According to r2SCAN, orthorhombic TaCr2N [Cmmm] has a density of 10.73 g/cm³, a mean distance to the nearest neighbour of 1.985 Å, a lattice constant a of 4.290 Å, a lattice constant b of 7.532 Å, a lattice constant c of 2.865 Å and a mean distance from the Cr site to its 2 nearest neighbours of 1.932 Å.

According to r2SCAN, CaCdAg4 [F-43m] has a density of 7.936 g/cm³, a mean distance to the nearest neighbour of 2.941 Å, a lattice constant a of 7.877 Å and a mean distance from the Cd site to its 16 nearest neighbours of 3.301 Å.